r2SCAN+U predicts that NiCoScF7 (P2_1/c) has a largest atomic moment of 2.62 μB, a magnetisation of 0.00 T and a lead of parallel spins over the best other order of -9 meV per magnetic atom.

r2SCAN meta-GGA gives La5Cu2As (P21/c) (no spin) a formation energy of -0.47 eV/atom.

r2SCAN+rVV10 predicts that AlTiSe3 (P21/m) has a formation energy of -1.18 eV/atom.

r2SCAN+rVV10 gives Mn2PdBi2 (Imm2) a net magnetic moment of 1.69 μB/atom.

r2SCAN meta-GGA predicts that GdTaB4 (Pbam) (remark: the magnetic order is undecided) has a net magnetic moment of 1.16 μB/atom.

r2SCAN+rVV10 gives HgGa2S2 (P-3m1) a volume of 20.8 Å³/atom.

r2SCAN meta-GGA gives BaCaPd2O5 (Cmc2_1) a density of 6.35 g/cm³, an energy above competing phases of 26 meV/atom and a cohesive energy of 4.72 eV/atom.

r2SCAN+rVV10 predicts that Sn2GeAs4 (P-42c) has a volume of 26.0 Å³/atom.

r2SCAN+rVV10 gives TlBiSe2 (R-3m) a formation energy of -0.51 eV/atom.

r2SCAN+rVV10 gives BiSc3O6 (Pmc2_1) a net magnetic moment of 0.00 μB/atom.

r2SCAN meta-GGA predicts that MgNb2Si (Pmc2_1) has a volume of 18.0 Å³/atom.

AFQMC on the volume (with the RPA's size correction) gives Fr3SbTe4 (I-43m) a volume by AFQMC of 49.21 Å³ per atom, a correction by AFQMC to the volume of 0.5 % and a bulk modulus by AFQMC of 11 GPa.